First-principles data

Fe4AsP3Se4 (space group P1) was studied in PBEsol, where its reciprocal of the direction-averaged inverse hole effective mass equals 1.072 mₑ and its E_mix (ref. FePSe and FeAsSe, both P21/c) equals 8.499 meV per atom.

lithium hexafluoroplatinate(IV) (space group P4_2/mnm) was studied in HSE06, where its calculated widest band gap in the vicinity of the Fermi level equals 4.772 eV and its calculated energy gap between occupied and unoccupied states equals 4.772 eV.

Within r2SCAN+SOC, a neutral Au-site vacancy (V_{Au}) (next to 8 Au and 4 Cu) in Au4Cu (space group I4/mmm) (simulation box of 25 atoms) is found to have an electronic density of states near the Fermi level (within about 0.4 eV) of 0.273 states/eV per atom.

a (0 1 0)-oriented PdAgS4 surface (space group P2/c) (d_slab = 11.6 Å) was studied in r2SCAN, where its calculated band-gap energy equals 0.00 eV.